| compound | space group | case | method | result |
|---|---|---|---|---|
| gallium(III) iodate | P63 | - | a search for surface states (r2SCAN) | computed reach of empty surface states into the gap 0.00 eV; computed reach of filled surface states into the gap 0.76 eV; computed part of the gap that surface states fill 0.76 eV |
| Zr2PbN | P63/mmc | (0001) surface | r2SCAN | surface energy 1.24 J/m2 |